1. hydroxylated α-Al₂O₃(0001) with 15.3 bridging OH/nm², reaction O-H* + O-TaCl4* → (O)2TaCl3* + HCl (later ligand exchange; following O-H* + TaCl5 → O-TaCl4* + HCl; the grafted Ta is bonded to one O and two OH of the surface), 1.37 nm² cell: r2SCAN+rVV10 (remark: this method missed its lab check on barriers; a higher saddle may lie on the way) activation energy barrier (E_a) 0.62 eV, reverse activation barrier measured from the adsorbed final state 0.26 eV, overall reaction barrier, maximum energy rise from any state to a subsequent state, including product desorption 0.78 eV
2. c-boron nitride, Br_N: r2SCAN with HSE06 band edges (remark: an unsure finite-size correction) ZPL (h⁺ capture at q = +1) 4.55 eV, lattice relaxation energy for hole capture by the +1 charge state 1.23 eV, average vibrational quantum for hole capture by a center of charge +1 106 meV, lower bound on the electron–phonon coupling strength (Huang–Rhys S) for hole capture at defect charge +1 11.6, classical activation barrier to radiationless hole capture at a centre of charge +1 2.24 eV, emission FWHM at 300 K for hole capture in charge state +1 0.87 eV
3. TiN (titanium nitride) in Fm-3m, no. 225, square-microfaceted, densely packed step (type A) on the (111) surface, terminated by Ti atoms,, unreconstructed, one layer high, from the vicinal (223) surface with terraces 12.0 Å wide, second lowest-energy edge termination in PBEsol at midway chemical potentials, whose least coordinated atom is Ti with 3 neighbours, with 0.33 more N atoms per period than the crystal and its terraces would have: GGA-PBEsol relaxation-induced lowering of the step energy E_step per repeat unit along the edge 226 meV, excess broken bonds over the flat terrace per repeat unit of the step edge (bond length ≤ 2.53 Å) 0.00, repeat distance along the step 2.98 angstrom, step height 2.43 angstrom
4. PbZrO3 in Pbam, interstitial Au: r2SCAN with HSE06 band edges (remark: a lower state may be missing; spin-orbit coupling matters here, and is left out; less sure for a partly filled d or f shell; the carriers may be the host's own; the host's gap is unsure) (+3/+1) defect level above the top of the valence band 1.12 eV, (+3/+1) defect level below the bottom of the conduction band 2.73 eV, (+1/-1) defect level above the top of the valence band 2.69 eV, (+1/-1) defect level below the bottom of the conduction band 1.16 eV
5. bixbyite indium(III) oxide, Zn_In, C2-symmetric In site, neutral, 1 unpaired electron: GGA-PBEsol (remark: its small supercell probably lowers the symmetry) distance between Zn and its 2 nearest O neighbours 2.03 angstrom, separation between zinc and its 3rd closest neighbouring oxygen atom 2.15 angstrom, 4th shortest Zn–O interatomic distance 2.17 angstrom, zinc–oxygen separation for the 5th to 6th closest neighbouring oxygen atoms 2.21 angstrom
6. amorphous phase of In-Ga-Zn-O with 1:2:1 cation stoichiometry, O atom (bonded to 2 In and 2 Zn; 2.82 Å from the defect) at an O vacancy (charge +2; the missing O was bonded to 1 In and 2 Ga; nearest metals In at 2.4 Å, Ga at 2.4 Å, Zn at 2.7 Å, Zn at 2.8 Å and Zn at 3.0 Å): LAK on r2SCAN geometries (remark: such values missed their lab check; a learned potential made the glass) ¹⁷O C_Q 2.06 MHz
7. substitutional chlorine impurity (Cl_O) in low-density (4.75 g cm⁻³) amorphous InGaZnO₄, at an O site originally bonded to Zn at 1.95 Å, Zn at 2.00 Å, Zn at 2.05 Å, In at 2.06 Å, Fermi level at the conduction band minimum, against ½Cl2 and ½O2: r²SCAN (remark: a learned potential made the glass; not checked against measurements; one site in one model; includes a lasting rearrangement of the glass) E_form, charge state +1 0.92 eV
8. W (tungsten) in Im-3m, no. 229, ordered alloy with Zr substituting for 1 of 16 W atoms, neutral W15Zr cell of symmetry Pm-3m, in tension along [100], other stresses relaxed: r²SCAN bond length d of the most stretched W–W pair at a tensile strain of 12.5% 3.683 angstrom, bond length d of the most stretched W–W pair at a tensile strain of 15% 3.806 angstrom, bond length d of the most stretched W–W pair at a tensile strain of 17.5% 3.931 angstrom, bond length d of the most stretched W–W pair at a tensile strain of 20% 4.064 angstrom
9. O monomer on Rh(111): transition-state theory on r2SCAN+rVV10 with PBEsol's prefactor (remark: this method missed its lab check on barriers; the slab's magnetism may be an artefact) single-path hopping rate in the most favourable direction at 25 °C 7000 s⁻¹, single-path hopping rate in the most favourable direction at 100 °C 470000 s⁻¹, single-path hopping rate in the most favourable direction at 250 °C 5.6e+07 s⁻¹, single-path hopping rate in the most favourable direction at 400 °C 8e+08 s⁻¹
10. Mg_Al at the Σ3 (112)[1-10] STGB in CsCl-type RhAl, substituting on the most compressed Al site, one solute atom per 0.87 nm²: r²SCAN (remark: not checked against measurements) energy change on moving the solute from a substitutional site in bulk RhAl to the segregation site 0.17 eV
11. the gas-phase dissociative electron attachment e⁻ + BMe2(NHtBu) → BMe(NHtBu)⁻ + CH3: CCSD(T)//ωB97X-D3(BJ) (remark: not checked against measurements) thermochemical onset at 0 K 4.13 eV
12. Si4O5N2 on Si(001), Si dangling bond (backed by three Si, a model of the Pb1 centre) with Sb in place of the Si near the interface, 1.1 Å into the Si from interface 2: HISS (remark: one site in one model; not checked against measurements) passivation reaction energy (negative if exothermic) exchanging atoms with rhombohedral Sb and Si (Fermi level at mid-gap of Si) -0.76 eV
13. Ru in P63/mmc, ordered alloy with Co on 1 of 16 Ru sites, neutral Ru15Co cell of symmetry P-6m2: RPBE (remark: may be of another magnetic state) lattice constant a_avg expressed for the parent unit cell 2.724 angstrom, mean cell parameter c, normalised to the host cell 4.291 angstrom
14. bond scission in IrH(PF₃)₄* to give IrH(PF₃)₃* and PF₃* on Ir(111) with a pre-existing CO adlayer of density 5.6 nm⁻², 1.61 nm² cell: rev-vdW-DF2 (remark: this method missed its lab check on clean surfaces' barriers; an adsorbed state may be short-lived; no saddle was found on the path) forward barrier on the proposed reaction coordinate, measured from the adsorbed reactant 0.86 eV
15. monoclinic hafnia, Oᵢ–Zr_Hf complex, charge -1, spin 1/2, about C1 symmetry, nucleus: O with 2 Hf at 2.04 to 2.14 Å and 1 Zr at 2.06 Å, 2.52 Å from the atom with the most spin: r2SCAN on HSE06 geometries (remark: this charge is never the stable one) ¹⁷O NQCC 0.80 MHz, atomic spin population (Voronoi partitioning) 0.036 electrons
16. solid Cr(C8H12BN)(CO)3 (C8H12BN has SMILES C1=CB2CCCCN2C=C1), molecular crystal, space group P21/c, 4 formula units per primitive cell: PBE0-D4//rev-vdW-DF2 (remark: the same calculation in rev-vdW-DF2 missed its lab check on differences between like compounds; melting and decomposition are ignored; this method overstates metal-organics' vapor pressures, on average over tenfold) log10 of the 25 °C saturation vapor pressure in Pa -1.6, log10 of the 100 °C saturation vapor pressure in Pa 2.0, log10 of the 150 °C saturation vapor pressure in Pa 3.7, log10 of the 200 °C saturation vapor pressure in Pa 5.0, temperature giving 1 Torr saturation vapor pressure over the solid 376 K